Computed values

According to PET-MAD-S 1.6 (machine-learned potential), orthorhombic ordered FrLiZn$_{0.5}$Hg$_{0.5}$Se$_{2}$ (C222, No. 21) has a transverse speed of sound in a polycrystal of 1.723 km/s and an elastic Debye temperature of 185.1 K.
At the SevenNet-l3i5 (machine-learned potential) level, Ti3FeRu5Si3 (Imm2) shows a transverse speed of sound in a polycrystal of 2.632 km/s and an elastic Debye temperature of 373.5 K.
At the PET-OMat-S (machine-learned potential) level, orthorhombic Ir$_{4}$NiPd$_{4}$ (Imm2, No. 44) shows a transverse speed of sound in a polycrystal of 2.493 km/s and an elastic Debye temperature of 341.5 K.
At the MACE-MPA-0 (machine-learned potential) level, BaMgInGa3 (P3m1) shows a transverse speed of sound in a polycrystal of 1.551 km/s and an elastic Debye temperature of 176.6 K.
According to PBEsol, rhombohedral Pt$_{3}$Ni$_{4}$ (R-3m, No. 166) has a transverse speed of sound in a polycrystal of 2.348 km/s and an elastic Debye temperature of 336.4 K.
At the PET-OMAD-S (machine-learned potential) level, Sc4BiSbS2 (C2/c) shows a transverse speed of sound in a polycrystal of 2.793 km/s and an elastic Debye temperature of 332.4 K.
At the PET-OMat-S (machine-learned potential) level, orthorhombic ordered NbPdSi$_{0.5}$Ge$_{0.5}$ (Pmn2$_{1}$, No. 31) shows a transverse speed of sound in a polycrystal of 2.937 km/s and an elastic Debye temperature of 390.7 K.
According to PET-OMat-S+D3(BJ) (machine-learned potential), monoclinic MgZn$_{2}$Cd$_{2}$HgTe$_{6}$ (Cm, No. 8) has a transverse speed of sound in a polycrystal of 1.587 km/s and an elastic Debye temperature of 166.8 K.
At the SevenNet-0 (machine-learned potential) level, orthorhombic ordered LaCu$_{4}$Al$_{0.5}$In$_{0.5}$ (Immm, No. 71) shows a transverse speed of sound in a polycrystal of 1.920 km/s and an elastic Debye temperature of 249.7 K.
At the PET-MAD-S 1.6 (machine-learned potential) level, monoclinic Sc$_{6}$Bi$_{3}$TeS$_{2}$ (C2/m, No. 12) shows a transverse speed of sound in a polycrystal of 2.499 km/s and an elastic Debye temperature of 289.7 K.
At the MACE-MPA-0 (machine-learned potential) level, triclinic ordered KYSiSe$_{0.5}$S$_{3.5}$ (P1, No. 1) shows a transverse speed of sound in a polycrystal of 2.134 km/s and an elastic Debye temperature of 238.5 K.
At the PBEsol level, orthorhombic RuWNiCuAl$_{4}$ (Fmm2, No. 42) shows a transverse speed of sound in a polycrystal of 3.208 km/s and an elastic Debye temperature of 449.6 K.
At the PBEsol level, orthorhombic ordered MgTe$_{0.5}$S$_{0.5}$ (Cmmm, No. 65) (remark: doubtful: two programs disagree under PBEsol) shows a transverse speed of sound in a polycrystal of 1.727 km/s and an elastic Debye temperature of 190.1 K.
At the MACE-MPA-0 (machine-learned potential) level, Ti2GaSnGe2 (P1) shows a transverse speed of sound in a polycrystal of 3.247 km/s and an elastic Debye temperature of 415.6 K.
According to MACE-MPA-0 (machine-learned potential), tetragonal Mn$_{3}$CoFe$_{6}$Ni$_{6}$ (I4mm, No. 107) has a transverse speed of sound in a polycrystal of 2.996 km/s and an elastic Debye temperature of 439.5 K.
According to PBEsol, trigonal WCo$_{4}$Al (P-3m1, No. 164) has a transverse speed of sound in a polycrystal of 3.075 km/s and an elastic Debye temperature of 454.6 K.
At the SevenNet-0+D3(BJ) (machine-learned potential) level, monoclinic ordered BaZn$_{0.75}$Cd$_{0.25}$OS (Cm, No. 8) shows a transverse speed of sound in a polycrystal of 2.056 km/s and an elastic Debye temperature of 244.6 K.
At the MACE-MPA-0 (machine-learned potential) level, monoclinic Ba$_{4}$Sr$_{3}$MgSi$_{4}$ (Pm, No. 6) shows a transverse speed of sound in a polycrystal of 2.026 km/s and an elastic Debye temperature of 208.6 K.
According to MACE-MPA-0+D3(BJ) (machine-learned potential), Y2TaNbN4O2 (C2) has a transverse speed of sound in a polycrystal of 3.436 km/s and an elastic Debye temperature of 492.0 K.
At the PBEsol level, NaMg2AlSeS3 (Cm) shows a transverse speed of sound in a polycrystal of 2.321 km/s and an elastic Debye temperature of 272.6 K.
At the SevenNet-l3i5 (machine-learned potential) level, monoclinic CuAgSi$_{4}$P$_{6}$ (Cm, No. 8) shows a transverse speed of sound in a polycrystal of 3.003 km/s and an elastic Debye temperature of 378.2 K.
According to PET-MAD-S 1.6 (machine-learned potential), Sc8AsPBi6 (Immm) has a transverse speed of sound in a polycrystal of 2.277 km/s and an elastic Debye temperature of 256.9 K.
According to PET-OMat-S+D3(BJ) (machine-learned potential), CsRbSn2Bi2 (Cm) has a transverse speed of sound in a polycrystal of 1.259 km/s and an elastic Debye temperature of 120.8 K.
At the PET-OMat-S (machine-learned potential) level, monoclinic Co$_{2}$NiPt$_{3}$Si$_{6}$ (Pm, No. 6) shows a transverse speed of sound in a polycrystal of 2.608 km/s and an elastic Debye temperature of 369.6 K.